Simulation summary

DFT-PBEsol gives a C16 Zr₂Fe(101) slab (6.3 Å film) an electronic DOS in a window of about ±0.2 eV centered on the Fermi energy of 1.330 states/eV per atom.

WC predicts that a tetragonal TaRuNiAl(110) slab (No. 99) (8.4 Å film) has an electronic DOS in a window of about ±0.2 eV centered on the Fermi energy of 0.735 states/eV per atom.

DFT-PBEsol gives the (100) surface of C11b NbSi2 (I4/mmm) (4.9 Å film) (remark: doubtful) an electronic DOS in a window of about ±0.2 eV centered on the Fermi energy of 0.598 states/eV per atom.

DFT-PBEsol gives the (11-20) surface of Al2NP (R-3m) (7.8 Å film) an electronic DOS in a window of about ±0.2 eV centered on the Fermi energy of 0.268 states/eV per atom.

rSCAN predicts that a C49-titanium disilicide(001) slab (7.1 Å film) has an electronic DOS in a window of about ±0.2 eV centered on the Fermi energy of 0.424 states/eV per atom.

DFT-PBEsol predicts that the (110) surface of Ru2Pt2NiAl5 (P4mm) (8.7 Å film) has an electronic DOS in a window of about ±0.2 eV centered on the Fermi energy of 0.479 states/eV per atom.

DFT-r2SCAN predicts that orthorhombic ordered WGe₀.₅Si₁.₅ (No. 38) (remark: doubtful) has an electronic DOS in a window of about ±0.2 eV centered on the Fermi energy of 0.082 states/eV per atom.

DFT-PBE gives the (001) surface of CoNiAl2 (P21) (4.6 Å film) an electronic DOS in a window of about ±0.2 eV centered on the Fermi energy of 0.750 states/eV per atom.

DFT-r2SCAN predicts that the (101) surface of PdPb2 (I4/mcm) (11.3 Å film) has an electronic DOS in a window of about ±0.2 eV centered on the Fermi energy of 0.486 states/eV per atom.

optB88-vdW gives the (10-10) surface of PtNiTe2 (P-3m1) (10.8 Å film) an electronic DOS in a window of about ±0.2 eV centered on the Fermi energy of 0.642 states/eV per atom.

DFT (LDA) predicts that a MnP-type platinum monogermanide(010) slab (5.5 Å film) has an electronic DOS in a window of about ±0.2 eV centered on the Fermi energy of 0.462 states/eV per atom.

DFT-PBEsol predicts that a CsCl-type LiPd(110) slab (No. 221) (8.3 Å film) has an electronic DOS in a window of about ±0.2 eV centered on the Fermi energy of 0.377 states/eV per atom.